Relaxed structures from a DFT study of these cases:
- P on Si's site with added H near the interface of pseudomorphic Si0.5Ge0.5 on Si(001)
- P on Si's site near the interface of pseudomorphic Si0.5Ge0.5 on Si(001)

They can include metastable forms and reference structures, such as a clean host or a free molecule. Learned potentials proposed many of the starting structures, and made any amorphous part.

A periodic cell (Ge60HPSi179, charge +1, net moment 1 μB), relaxed in r2SCAN:
241
Lattice="12.174 0 0 0 12.174 0 0 0 33.1968" pbc="T T T"
Ge 7.912 0.599 0.706
Si 11.591 1.82 0.689
Si 3.046 3.025 0.744
Si 6.677 4.268 0.687
Ge 10.348 5.473 0.683
Ge 1.836 6.673 0.73
Si 5.468 7.967 0.703
Ge 9.119 9.164 0.717
Ge 0.63 10.314 0.713
Si 4.27 11.576 0.741
Ge 0.023 0.022 2.122
Si 3.651 1.21 2.124
Ge 7.249 2.454 2.12
Ge 10.995 3.629 2.112
Si 2.413 4.819 2.123
Ge 6.074 6.111 2.065
Ge 9.784 7.318 2.14
Si 1.227 8.499 2.134
Si 4.891 9.764 2.108
Si 8.479 10.963 2.137
Si 1.86 0.615 3.522
Si 5.442 1.794 3.526
Ge 9.124 3.044 3.529
Si 0.623 4.259 3.528
Ge 4.228 5.477 3.508
Ge 7.896 6.731 3.534
Si 11.633 7.882 3.525
Ge 3.054 9.149 3.516
Si 6.68 10.364 3.519
Ge 10.316 11.558 3.515
Ge 1.217 2.428 4.946
Ge 4.857 3.62 4.948
Si 0.017 6.065 4.893
Si 3.642 7.306 4.906
Si 7.281 8.563 4.902
Ge 10.986 9.702 4.91
Si 2.459 11.002 4.909
Si 6.075 12.172 4.906
Ge 9.718 1.212 4.994
Ge 8.49 4.874 4.968
Si 7.844 0.617 6.329
Ge 10.385 5.479 6.347
Ge 1.837 6.66 6.312
Ge 5.468 7.904 6.291
Ge 9.116 9.091 6.324
Ge 0.637 10.418 6.335
Si 4.258 11.595 6.278
Si 11.568 1.816 6.373
Si 3.029 3.055 6.364
Si 6.679 4.221 6.355
Ge 3.645 1.212 7.739
Si 7.254 2.414 7.716
Si 10.98 3.627 7.72
Si 2.453 4.849 7.744
Ge 1.193 8.521 7.733
Ge 4.843 9.776 7.698
Ge 8.541 10.988 7.72
Si 12.172 0.038 7.78
Ge 6.072 6.052 7.751
Si 9.712 7.279 7.755
Si 5.471 1.86 9.135
Ge 9.12 3.014 9.074
Ge 0.615 4.241 9.148
Si 4.234 5.443 9.146
Si 7.912 6.692 9.117
Ge 6.69 10.367 9.142
Si 10.371 11.547 9.135
Si 1.808 0.621 9.155
Ge 11.518 7.901 9.177
Ge 3.023 9.151 9.17
Ge 9.727 1.18 10.544
Si 4.818 3.633 10.521
Ge 8.506 4.869 10.508
Si 10.905 9.752 10.545
Si 2.389 10.996 10.525
Ge 6.096 0.06 10.564
Si 1.246 2.419 10.559
Si 0.025 6.073 10.556
Ge 3.644 7.263 10.572
Ge 7.301 8.495 10.553
Si 3.029 3.055 11.94
Ge 6.654 4.207 11.929
Ge 10.362 5.482 11.937
Si 5.477 7.88 11.95
Si 9.113 9.178 11.944
Ge 0.574 10.365 11.928
Ge 4.201 11.604 11.933
Si 7.923 0.616 11.995
Ge 11.592 1.802 11.962
Si 1.807 6.639 11.963
Si 3.616 1.262 13.322
Ge 9.683 7.335 13.346
Ge 1.198 8.488 13.335
Ge 4.869 9.725 13.316
Si 8.546 10.975 13.338
Si 7.321 2.42 13.361
Ge 10.945 3.644 13.404
Si 2.422 4.85 13.357
Ge 6.037 6.059 13.374
Si 12.149 12.149 13.381
Ge 1.818 0.614 14.736
Ge 5.443 1.846 14.726
Si 0.624 4.271 14.75
Si 7.889 6.626 14.737
Ge 6.715 10.375 14.74
Si 10.339 11.552 14.742
Si 9.086 3.048 14.775
Si 4.208 5.455 14.783
Ge 11.521 7.949 14.801
Ge 3.052 9.077 14.777
Si 6.032 0.017 16.129
Ge 7.281 8.452 16.119
Ge 9.718 1.197 16.161
Ge 1.209 2.464 16.181
Si 4.854 3.669 16.159
Si 8.51 4.859 16.152
Ge 0.003 6.07 16.18
Si 3.642 7.256 16.188
Si 10.921 9.796 16.189
Ge 2.427 10.941 16.194
Si 7.802 0.643 17.5
Si 6.686 4.267 17.519
Si 10.318 5.456 17.546
Si 9.104 9.063 17.507
Si 11.546 1.836 17.573
Si 3.071 3.059 17.558
Si 1.84 6.692 17.572
Si 5.461 7.882 17.553
Si 0.567 10.349 17.57
Si 4.282 11.583 17.563
Si 8.132 10.831 18.657
Si 0.065 0.035 18.916
Si 3.68 1.235 18.916
Si 7.308 2.457 18.911
Si 10.954 3.661 18.927
Si 2.447 4.868 18.929
Si 6.083 6.071 18.912
Si 9.751 7.296 18.916
Si 1.211 8.522 18.911
Si 4.829 9.72 18.905
H 9.351 11.26 19.668
Si 1.869 0.63 20.289
Si 5.501 1.829 20.268
Si 9.134 3.062 20.28
Si 0.616 4.266 20.283
Si 4.273 5.462 20.289
Si 7.911 6.705 20.256
Si 11.576 7.91 20.281
Si 3.023 9.125 20.297
P 6.61 10.312 20.271
Si 10.663 11.684 20.539
Si 1.231 2.448 21.649
Si 8.526 4.891 21.648
Si 0.012 6.09 21.649
Si 3.656 7.294 21.642
Si 7.311 8.529 21.635
Si 2.441 10.962 21.647
Si 6.104 12.169 21.633
Si 9.773 1.299 21.714
Si 4.887 3.642 21.659
Si 11.025 9.711 21.703
Si 7.94 0.591 23.003
Si 3.055 3.049 23.011
Si 6.71 4.266 23.008
Si 10.359 5.487 23.007
Si 1.837 6.698 23.015
Si 5.475 7.928 22.998
Si 9.141 9.161 23
Si 4.275 11.551 23
Si 11.603 1.869 23.053
Si 0.655 10.343 23.054
Si 0.016 0.011 24.382
Si 3.675 1.221 24.358
Si 7.313 2.431 24.358
Si 10.98 3.687 24.4
Si 2.449 4.875 24.374
Si 6.107 6.098 24.361
Si 9.742 7.314 24.358
Si 1.252 8.515 24.398
Si 4.885 9.741 24.376
Si 8.539 10.962 24.385
Si 1.849 0.614 25.73
Si 5.493 1.828 25.726
Si 9.144 3.041 25.726
Si 4.277 5.49 25.725
Si 7.926 6.702 25.73
Si 11.572 7.925 25.728
Si 3.069 9.13 25.749
Si 6.709 10.349 25.735
Si 10.366 11.574 25.742
Si 0.631 4.286 25.751
Si 6.098 0.004 27.09
Si 9.751 1.223 27.098
Si 1.236 2.445 27.09
Si 4.886 3.658 27.083
Si 8.529 4.867 27.086
Si 0.009 6.107 27.102
Si 3.671 7.304 27.1
Si 7.316 8.522 27.095
Si 10.967 9.745 27.098
Si 2.451 10.964 27.092
Si 11.584 1.831 28.45
Si 3.06 3.054 28.448
Si 0.624 10.357 28.449
Si 7.92 0.611 28.452
Si 6.707 4.26 28.453
Si 10.355 5.479 28.45
Si 1.837 6.712 28.458
Si 5.492 7.909 28.455
Si 9.137 9.135 28.456
Si 4.272 11.571 28.452
Si 0.02 0.008 29.811
Si 3.661 1.225 29.809
Si 7.307 2.431 29.817
Si 10.969 3.654 29.812
Si 2.447 4.879 29.81
Si 6.092 6.082 29.814
Si 9.737 7.303 29.811
Si 1.229 8.539 29.816
Si 4.878 9.738 29.802
Si 8.527 10.963 29.815
Si 1.845 0.611 31.181
Si 5.474 1.832 31.18
Si 9.139 3.039 31.168
Si 0.627 4.258 31.168
Si 4.267 5.483 31.183
Si 7.908 6.696 31.174
Si 11.568 7.92 31.158
Si 3.058 9.139 31.173
Si 6.692 10.351 31.167
Si 10.363 11.575 31.161
Si 9.77 1.222 32.53
Si 1.24 2.437 32.543
Si 8.493 4.854 32.518
Si 0.011 6.093 32.499
Si 3.673 7.321 32.535
Si 7.283 8.524 32.526
Si 10.959 9.747 32.51
Si 2.477 10.963 32.541
Si 6.061 12.167 32.528
Si 4.851 3.65 32.55

A periodic cell (Ge60HPSi179, charge +2), relaxed in r2SCAN:
241
Lattice="12.174 0 0 0 12.174 0 0 0 33.1968" pbc="T T T"
Ge 7.91 0.598 0.707
Si 11.59 1.82 0.69
Si 3.045 3.025 0.745
Si 6.675 4.268 0.687
Ge 10.347 5.473 0.683
Ge 1.834 6.673 0.731
Si 5.466 7.966 0.704
Ge 9.118 9.164 0.717
Ge 0.628 10.313 0.714
Si 4.269 11.575 0.741
Ge 0.023 0.022 2.122
Si 3.652 1.21 2.123
Ge 7.249 2.455 2.12
Ge 10.995 3.63 2.112
Si 2.413 4.819 2.123
Ge 6.074 6.111 2.065
Ge 9.785 7.318 2.141
Si 1.227 8.499 2.135
Si 4.892 9.764 2.108
Si 8.48 10.963 2.137
Si 1.861 0.615 3.522
Si 5.443 1.794 3.525
Ge 9.125 3.044 3.528
Si 0.624 4.26 3.527
Ge 4.229 5.477 3.507
Ge 7.898 6.731 3.533
Si 11.634 7.882 3.525
Ge 3.055 9.15 3.516
Si 6.681 10.365 3.518
Ge 10.317 11.559 3.515
Si 6.077 0 4.905
Ge 1.22 2.429 4.945
Ge 4.859 3.621 4.946
Si 0.02 6.066 4.892
Si 3.644 7.306 4.905
Si 7.283 8.564 4.9
Ge 10.989 9.703 4.909
Si 2.462 11.004 4.908
Ge 9.721 1.214 4.993
Ge 8.492 4.875 4.967
Si 7.847 0.618 6.327
Ge 10.388 5.479 6.345
Ge 1.84 6.661 6.311
Ge 5.47 7.905 6.289
Ge 9.119 9.091 6.321
Ge 0.64 10.419 6.333
Si 4.261 11.598 6.278
Si 11.571 1.817 6.372
Si 3.032 3.057 6.362
Si 6.682 4.222 6.353
Ge 3.651 1.216 7.739
Si 7.258 2.416 7.714
Si 10.985 3.628 7.72
Si 2.457 4.851 7.743
Ge 6.076 6.053 7.748
Ge 1.197 8.523 7.731
Ge 4.846 9.777 7.694
Ge 8.546 10.989 7.717
Si 0.002 0.04 7.778
Si 9.716 7.28 7.752
Si 5.477 1.865 9.136
Ge 9.125 3.016 9.07
Ge 0.621 4.242 9.148
Si 4.239 5.444 9.143
Si 7.916 6.694 9.113
Ge 6.695 10.368 9.138
Si 10.376 11.549 9.132
Si 1.813 0.623 9.152
Ge 11.522 7.901 9.173
Ge 3.028 9.153 9.167
Ge 9.733 1.182 10.538
Si 4.827 3.639 10.524
Ge 8.51 4.871 10.504
Ge 7.306 8.497 10.549
Si 10.91 9.752 10.54
Si 2.396 10.998 10.521
Ge 6.103 0.062 10.559
Si 1.257 2.42 10.559
Si 0.029 6.075 10.554
Ge 3.649 7.265 10.568
Si 3.041 3.056 11.943
Ge 6.663 4.217 11.934
Ge 10.364 5.485 11.933
Si 5.484 7.881 11.946
Si 9.117 9.18 11.939
Ge 0.579 10.366 11.92
Ge 4.208 11.607 11.929
Si 7.928 0.62 11.989
Ge 11.598 1.805 11.956
Si 1.813 6.638 11.957
Si 3.631 1.26 13.327
Ge 9.687 7.339 13.343
Ge 1.205 8.489 13.325
Ge 4.871 9.725 13.309
Si 8.552 10.979 13.331
Si 7.329 2.423 13.358
Ge 10.952 3.647 13.397
Si 2.429 4.852 13.354
Ge 6.046 6.071 13.383
Si 12.157 12.152 13.371
Ge 1.823 0.616 14.73
Ge 5.459 1.849 14.735
Si 0.628 4.274 14.743
Ge 6.72 10.379 14.73
Si 10.347 11.554 14.731
Si 9.092 3.058 14.768
Si 4.213 5.456 14.781
Si 7.901 6.642 14.752
Ge 11.529 7.945 14.791
Ge 3.057 9.073 14.768
Si 6.038 0.006 16.133
Ge 9.728 1.203 16.144
Ge 7.282 8.475 16.133
Ge 1.214 2.466 16.172
Si 4.856 3.671 16.161
Si 8.514 4.863 16.153
Ge 0.009 6.07 16.176
Si 3.644 7.256 16.183
Si 10.936 9.799 16.171
Ge 2.433 10.939 16.18
Si 7.823 0.653 17.501
Si 6.688 4.269 17.517
Si 10.324 5.457 17.541
Si 9.139 9.065 17.515
Si 11.545 1.85 17.562
Si 3.068 3.061 17.554
Si 1.844 6.688 17.569
Si 5.46 7.878 17.553
Si 0.579 10.338 17.558
Si 4.278 11.582 17.561
Si 8.205 10.851 18.699
Si 0.051 0.03 18.885
Si 3.661 1.231 18.911
Si 7.294 2.457 18.915
Si 10.952 3.663 18.926
Si 2.445 4.867 18.929
Si 6.081 6.069 18.915
Si 9.755 7.286 18.921
Si 1.22 8.519 18.906
Si 4.817 9.715 18.9
H 9.277 11.28 19.777
Si 1.853 0.625 20.295
Si 5.481 1.829 20.269
Si 9.127 3.066 20.274
Si 0.613 4.265 20.281
Si 4.269 5.461 20.289
Si 7.91 6.699 20.256
Si 11.585 7.901 20.277
Si 3.023 9.123 20.304
P 6.612 10.31 20.278
Si 10.654 11.682 20.529
Si 1.228 2.45 21.649
Si 3.654 7.289 21.645
Si 7.305 8.517 21.636
Si 2.44 10.961 21.649
Si 6.092 12.173 21.631
Si 9.754 1.303 21.713
Si 4.88 3.643 21.662
Si 8.52 4.887 21.652
Si 0.01 6.084 21.652
Si 11.009 9.694 21.698
Si 7.928 0.584 23.009
Si 3.051 3.047 23.013
Si 6.703 4.264 23.01
Si 10.354 5.484 23.006
Si 1.832 6.694 23.015
Si 5.468 7.926 23.003
Si 9.127 9.158 23.008
Si 4.27 11.549 23.006
Si 11.604 1.862 23.053
Si 0.648 10.351 23.051
Si 0.009 0.008 24.389
Si 3.67 1.221 24.362
Si 7.303 2.43 24.361
Si 10.967 3.68 24.396
Si 2.443 4.872 24.376
Si 6.101 6.095 24.365
Si 9.732 7.307 24.36
Si 1.236 8.511 24.392
Si 4.878 9.739 24.381
Si 8.53 10.959 24.393
Si 1.846 0.612 25.733
Si 5.486 1.826 25.731
Si 9.135 3.035 25.728
Si 0.622 4.277 25.746
Si 4.27 5.488 25.727
Si 7.918 6.698 25.733
Si 11.561 7.923 25.729
Si 3.055 9.131 25.745
Si 6.699 10.346 25.743
Si 10.358 11.571 25.747
Si 6.092 0.003 27.095
Si 9.745 1.222 27.102
Si 1.232 2.443 27.092
Si 4.881 3.658 27.086
Si 8.523 4.864 27.089
Si 0 6.101 27.099
Si 3.66 7.303 27.097
Si 7.31 8.519 27.099
Si 10.96 9.741 27.101
Si 2.445 10.962 27.095
Si 3.056 3.053 28.45
Si 7.915 0.61 28.456
Si 11.58 1.83 28.452
Si 6.701 4.258 28.455
Si 10.349 5.476 28.452
Si 1.829 6.708 28.456
Si 5.483 7.908 28.454
Si 9.132 9.133 28.46
Si 0.618 10.355 28.451
Si 4.267 11.569 28.455
Si 0.016 0.006 29.814
Si 3.657 1.224 29.811
Si 7.304 2.431 29.82
Si 10.966 3.652 29.814
Si 2.443 4.878 29.811
Si 6.086 6.082 29.814
Si 9.733 7.301 29.813
Si 1.224 8.536 29.815
Si 4.874 9.737 29.804
Si 8.523 10.962 29.818
Si 1.842 0.61 31.182
Si 5.471 1.83 31.181
Si 9.136 3.038 31.169
Si 0.624 4.257 31.169
Si 4.263 5.482 31.183
Si 7.904 6.696 31.174
Si 11.564 7.918 31.159
Si 3.054 9.137 31.173
Si 6.689 10.35 31.168
Si 10.36 11.575 31.163
Si 9.768 1.222 32.532
Si 1.238 2.437 32.544
Si 8.491 4.855 32.518
Si 0.009 6.092 32.5
Si 3.671 7.32 32.535
Si 7.282 8.524 32.527
Si 10.958 9.746 32.511
Si 2.475 10.961 32.542
Si 6.059 12.166 32.529
Si 4.849 3.65 32.551

A periodic cell (Ge60HPSi179, charge +2), relaxed in r2SCAN:
241
Lattice="12.174 0 0 0 12.174 0 0 0 33.1968" pbc="T T T"
Ge 7.901 0.594 0.703
Si 11.582 1.816 0.688
Si 3.035 3.021 0.743
Si 6.664 4.263 0.683
Ge 10.334 5.468 0.68
Ge 1.824 6.669 0.728
Si 5.455 7.962 0.701
Ge 9.107 9.159 0.714
Ge 0.618 10.308 0.711
Si 4.26 11.569 0.738
Ge 0.021 0.02 2.122
Si 3.648 1.206 2.122
Ge 7.246 2.451 2.119
Ge 10.992 3.626 2.111
Si 2.409 4.817 2.122
Ge 6.069 6.106 2.063
Ge 9.78 7.315 2.141
Si 1.222 8.497 2.135
Si 4.888 9.761 2.108
Si 8.476 10.96 2.137
Si 1.859 0.614 3.52
Si 5.441 1.792 3.523
Ge 9.122 3.042 3.525
Si 0.621 4.259 3.526
Ge 4.224 5.476 3.506
Ge 7.893 6.728 3.53
Si 11.629 7.881 3.524
Ge 3.052 9.15 3.514
Si 6.678 10.363 3.517
Ge 10.314 11.56 3.512
Si 6.082 0 4.906
Ge 1.224 2.43 4.946
Ge 4.862 3.621 4.947
Si 0.021 6.066 4.895
Si 3.645 7.306 4.906
Si 7.285 8.562 4.902
Ge 10.992 9.705 4.912
Si 2.467 11.004 4.911
Ge 9.726 1.214 4.997
Ge 8.496 4.873 4.968
Si 7.851 0.622 6.329
Ge 10.391 5.48 6.347
Ge 1.842 6.664 6.311
Ge 5.472 7.906 6.289
Ge 9.121 9.094 6.321
Ge 0.644 10.424 6.333
Si 4.268 11.601 6.279
Si 11.578 1.82 6.373
Si 3.037 3.059 6.363
Si 6.686 4.222 6.353
Ge 3.664 1.221 7.743
Si 7.269 2.42 7.72
Si 10.995 3.63 7.726
Si 2.466 4.855 7.745
Ge 6.084 6.055 7.75
Ge 1.207 8.527 7.734
Ge 4.858 9.781 7.698
Ge 8.556 10.992 7.722
Si 0.016 0.044 7.783
Si 9.723 7.283 7.756
Si 5.488 1.871 9.142
Ge 9.135 3.022 9.077
Si 4.251 5.446 9.143
Si 7.923 6.697 9.115
Ge 6.705 10.374 9.143
Si 10.387 11.556 9.134
Si 1.827 0.63 9.156
Ge 0.633 4.247 9.152
Ge 11.53 7.912 9.172
Ge 3.041 9.158 9.168
Ge 9.751 1.188 10.546
Si 4.842 3.647 10.533
Ge 8.52 4.876 10.512
Si 10.926 9.761 10.545
Si 2.418 11.006 10.525
Ge 6.118 0.069 10.567
Si 1.278 2.429 10.566
Si 0.044 6.087 10.554
Ge 3.671 7.271 10.566
Ge 7.323 8.503 10.553
Ge 6.674 4.229 11.948
Ge 10.378 5.506 11.928
Si 1.839 6.64 11.949
Si 9.134 9.189 11.943
Ge 0.601 10.372 11.919
Ge 4.225 11.613 11.94
Si 7.944 0.629 11.995
Ge 11.618 1.815 11.958
Si 3.062 3.06 11.957
Si 5.501 7.888 11.951
Si 3.661 1.265 13.345
Ge 1.243 8.493 13.313
Ge 4.899 9.733 13.317
Si 8.572 10.988 13.335
Si 7.344 2.43 13.365
Ge 10.977 3.669 13.386
Si 2.451 4.863 13.36
Ge 6.066 6.087 13.398
Ge 9.703 7.35 13.352
Si 0.014 12.16 13.37
Ge 1.849 0.619 14.744
Si 9.114 3.098 14.744
Si 0.649 4.284 14.744
Ge 6.744 10.388 14.743
Si 10.374 11.566 14.724
Ge 5.49 1.842 14.764
Si 4.232 5.468 14.792
Si 7.915 6.673 14.775
Ge 11.572 7.939 14.767
Ge 3.082 9.081 14.772
Ge 9.782 1.253 16.101
Si 11.003 9.798 16.133
Si 6.102 0.006 16.171
Ge 1.24 2.48 16.174
Si 4.875 3.678 16.166
Si 8.524 4.877 16.155
Ge 0.022 6.074 16.18
Si 3.666 7.27 16.196
Ge 7.321 8.512 16.167
Ge 2.481 10.944 16.194
Si 7.919 0.671 17.488
Si 6.7 4.272 17.525
Si 10.329 5.465 17.547
Si 9.212 9.105 17.494
Si 11.577 1.853 17.56
Si 3.088 3.068 17.559
Si 1.855 6.697 17.576
Si 5.484 7.895 17.575
Si 0.609 10.359 17.558
Si 4.321 11.591 17.585
Si 8.884 11.088 18.638
Si 0.058 0.033 18.899
Si 3.67 1.236 18.918
Si 7.32 2.453 18.907
Si 10.95 3.661 18.922
Si 2.443 4.868 18.933
Si 6.076 6.067 18.921
Si 9.751 7.305 18.913
Si 1.187 8.516 18.91
Si 4.777 9.703 18.938
H 7.533 10.612 19.639
Si 1.854 0.625 20.287
Si 5.495 1.816 20.263
Si 9.125 3.068 20.28
Si 0.607 4.261 20.279
Si 4.262 5.455 20.297
Si 7.896 6.714 20.253
Si 11.557 7.899 20.287
Si 2.974 9.109 20.315
Si 10.424 11.608 20.288
P 6.359 10.226 20.536
Si 9.723 1.235 21.637
Si 1.206 2.437 21.646
Si 8.506 4.893 21.647
Si 12.164 6.077 21.649
Si 10.941 9.735 21.628
Si 6.014 0.01 21.711
Si 4.871 3.627 21.66
Si 3.626 7.277 21.654
Si 7.251 8.462 21.718
Si 2.4 10.958 21.654
Si 7.915 0.578 23.002
Si 11.551 1.826 23.008
Si 3.028 3.039 23.011
Si 6.688 4.256 23.01
Si 10.335 5.478 23.006
Si 1.804 6.684 23.019
Si 9.113 9.154 23.002
Si 0.576 10.348 23.015
Si 5.416 7.883 23.056
Si 4.196 11.55 23.054
Si 12.149 0.001 24.374
Si 3.621 1.226 24.39
Si 7.287 2.419 24.357
Si 10.938 3.65 24.368
Si 2.419 4.861 24.376
Si 6.067 6.059 24.394
Si 9.713 7.303 24.358
Si 1.195 8.519 24.368
Si 4.845 9.73 24.399
Si 8.505 10.95 24.39
Si 1.798 0.607 25.741
Si 5.465 1.818 25.73
Si 9.116 3.027 25.724
Si 0.589 4.258 25.731
Si 4.236 5.464 25.745
Si 7.898 6.69 25.733
Si 11.54 7.915 25.726
Si 3.012 9.123 25.743
Si 6.677 10.339 25.744
Si 10.333 11.563 25.743
Si 9.723 1.214 27.101
Si 1.198 2.438 27.096
Si 4.858 3.639 27.098
Si 8.505 4.855 27.086
Si 12.152 6.086 27.088
Si 3.63 7.296 27.095
Si 7.289 8.511 27.097
Si 10.938 9.735 27.098
Si 2.415 10.956 27.095
Si 6.07 12.169 27.094
Si 10.33 5.468 28.449
Si 5.458 7.901 28.448
Si 4.244 11.56 28.45
Si 7.894 0.603 28.454
Si 11.553 1.822 28.457
Si 3.029 3.038 28.453
Si 6.683 4.25 28.454
Si 1.804 6.694 28.453
Si 9.112 9.125 28.457
Si 0.594 10.347 28.453
Si 12.172 -0.001 29.815
Si 3.638 1.212 29.811
Si 7.287 2.424 29.82
Si 10.947 3.647 29.815
Si 2.425 4.869 29.81
Si 6.067 6.076 29.809
Si 9.717 7.294 29.81
Si 1.205 8.525 29.811
Si 4.856 9.73 29.801
Si 8.506 10.956 29.816
Si 1.826 0.6 31.182
Si 5.454 1.823 31.178
Si 9.12 3.032 31.169
Si 0.608 4.249 31.169
Si 4.247 5.475 31.18
Si 7.886 6.69 31.17
Si 11.548 7.91 31.158
Si 3.037 9.128 31.168
Si 6.673 10.344 31.164
Si 10.343 11.568 31.162
Si 9.758 1.217 32.531
Si 1.228 2.43 32.543
Si 4.837 3.644 32.548
Si 8.477 4.851 32.516
Si 12.172 6.086 32.5
Si 3.659 7.314 32.532
Si 7.27 8.518 32.524
Si 10.946 9.741 32.509
Si 2.464 10.953 32.54
Si 6.048 12.16 32.526
